Calculations on K2AlF6 (P-3m1) (at 15 GPa) with BEEF-vdW yield a cell volume per atom of 11.7 Å³/atom.
With DFT-PBEsol, we obtain for Ti<sub>3</sub>CoPd<sub>2</sub>Ge<sub>3</sub> (Amm2, No. 38) ((001)-plane biaxial strain: +0.5%) a cell volume per atom of 14.7 Å³/atom.
With DFT-r2SCAN, we obtain for Ti<sub>3</sub>In<sub>5</sub> (Cmmm, No. 65) a crystal density of 7.481 g/cm^3, a mean nearest-neighbor separation of 2.964 Å, a unit-cell edge length a of 8.538 Å, a cell length b of 8.904 Å, a length of lattice vector c of 4.191 Å and an average nearest-neighbor distance at the 12-coordinate Ti site of 3.035 Å.
With DFT-r2SCAN, we obtain for NbN (niobium(III) nitride) (I4<sub>1</sub>md, No. 109) a crystal density of 8.168 g/cm^3, a mean nearest-neighbor separation of 2.219 Å, a unit-cell edge length a of 2.905 Å, a length of lattice vector c of 10.31 Å and an average nearest-neighbor distance at the 6-coordinate N site of 2.234 Å. In the lab, NbN (δ, cubic, B1 (rock-salt), Fm-3m) shows a density of 8.47 g/cm³ (calculated from X-ray lattice constants).
With DFT-HSE06, we obtain for Ba<sub>2</sub>Si<sub>3</sub>O<sub>8</sub> (dibarium trisilicate) (P2<sub>1</sub>, No. 4) ((001)-plane biaxial strain: +1.5%) a theoretical smallest direct gap of 6.220 eV.
With DFT-PBEsol, we obtain for Au4BSi (C2/m) (remark: without LO-TO splitting) a highest phonon wavenumber at q = 0 (without LO–TO splitting) of 562 cm^-1.
Calculations on Ac2CrAlO6 (P4/mmm) with DFT-r2SCAN (remark: not the ground state) yield an elastic Debye temperature θ<sub>D</sub> of 552.8 K.
With vdW-DF3-opt1, we obtain for Sn<sub>3</sub>Si<sub>2</sub> (R-3m, No. 166) an electronic DOS in a window of about ±0.2 eV centered on the Fermi energy of 0.060 states/eV per atom.